{"compound": "tetragonal Ba2MnSbO6", "space_group": "I4/mmm", "method": "r2SCAN+U+rVV10", "V/N [Å³/atom]": 13.3}
{"compound": "monoclinic P8Cl", "space_group": "C2/m", "method": "r2SCAN+rVV10", "V/N [Å³/atom]": 20.9}